First-principles data

crystal	symmetry	functional	calculated band gap [eV]
Sr2GeN2	P42/mbc	HSE	0.38
Au₃CsRb₂Te₃	R-3c, no. 167	HSE	2.47
Ti2TcGa	P4/mmm	r²SCAN	0.00
CsRb3Se2	P-4m2	HSE	2.55